Computed values

Within r²SCAN, neutral $\mathrm{V_{Nb}}$ (site 2 of 3) in Nb$_{10}$Si$_{6}$C [No. 162] (34-atom cell, from the pure elements) is found to have a formation enthalpy of 1.9 eV.
Within PBEsol+D3, neutral $\mathrm{Mg_{Cd}}$ (site 3 of 3) in Mg$_{3}$Cd$_{3}$S$_{5}$Te [No. 8] (36-atom cell, from the pure elements) (remark: doubtful: it includes the strain energy of another functional's geometry) is found to have a formation enthalpy of -1.5 eV.